Computed values

formula, system, method, remark, thermodynamic charge-state transition energy (+2/+1) measured from the valence band top of amorphous La₂O₃ [eV]
an O vacancy near the interface of amorphous La2O3 on amorphous SiO2, "3.3 Å into the amorphous SiO2 from interface 2, at a site bonded to 2 Si", r2SCAN, one site in one model; a metastable level in HSE06; a nearby site is lower; a lower state of another sort isn't counted; the same calculation in HSE06 missed its lab check, 0.83